[ωB97M-V without VV10//ωB97X-D3(BJ)] gaseous SF4Br, name: bromotetrafluorosulfur (remark: a species has a lower, rearranged form): permanent dipole moment (PDM) = 0.96 D
[transition-state theory on rev-vdW-DF2//r2SCAN+rVV10] bare Cu(111), reaction [C2H5S]* + HfCl4 → Cl* + [C2H5S]HfCl3 at a full inhibitor layer of ethanethiol (bound by EtSH → C2H5S* + ½ H2; 6.1 per nm²), 1.48 nm² cell, gas at 10 Pa (remark: not checked against measurements; a lower path may exist; from a constrained structure, not a true saddle; the top may be a constrained point on the way into the layer; with estimated vibrations): Arrhenius activation energy at 250 °C, relative to the adsorbed state = 1.31 eV, base-10 logarithm of the unimolecular rate constant from the adsorbed state in s⁻¹ at 250 °C = 0.1, log10 of the rate constant of the reverse reaction in s⁻¹ at 250 °C = 12.0, log10 of the reaction probability per surface collision at 250 °C = -14.9